Formula  Symmetry  System  Functional  Result
tetragonal ordered Hf0.5Ti0.25Zr0.25O2  I-4  -  DFT (PBEsol)  V/N 11 Å3/atom
Pd3Te2  Cmcm  (110) surface, 7.4 Å film  PET-OMAD-S (machine-learned potential)  specific surface energy 0.8 J m⁻²